DFT results

La₂Cu₂Ga (C2/m, no. 12), gold at the copper position, 1-in-14 replacement by DFT-PBEsol → substitution energy -0.96 eV
Fr₄RbBr₅ (Immm, no. 71), (100) surface plane, t_film = 10.2 Å by r2SCAN+rVV10 → IP 5.52 eV
MgCd₂Cl₆ (C2/m, no. 12), two-dimensional crystal, 3 layers thick by HSE06+D3 → cleavage energy 0.16 J m-2
Zr₃Se₄Te₂, neutral selenium vacancy (site 2 of 2) in a sheet, relative to the pure elements, supercell of 27 atoms by SevenNet-l3i5 (machine-learned potential) → E_f 2.53 eV
Zr₂In (P6₃/mmc, no. 194) by vdW-DF3-opt1 → average volume per atom 21.7 Å³/atom
Li₃NbO₄ (Pmn2₁, no. 31), (110) surface plane, t_film = 8.5 Å by DFT-HSE06 → conduction band minimum below the vacuum level 0.91 eV
TaCuZn2 (P4/mmm), (110) surface, 5.9 Å film by MS1 → workfunction 4.27 eV
Pd₄Au₅ (I4/mmm, no. 139), (100) surface plane, t_film = 8.5 Å by r2SCAN+D3(BJ)-ATM → workfunction 4.96 eV